Calculated properties

Calculations on the gas-phase dissociative electron attachment e⁻ + CH2I2 → CHI2⁻ + H with r²SCAN-D4//ωB97X-D3(BJ) (remark: not checked against measurements) yield a thermochemical reaction threshold ΔE(0 K) of 2.06 eV.
Calculations on one Ru atom on free-standing pristine graphene, at 2% biaxial tension with RPBE on r²SCAN+rVV10 geometries (remark: not checked against measurements; the saddle is unconfirmed; assumes that the spin changes freely) yield a penetration barrier through the sheet from the landing site of 7.15 eV.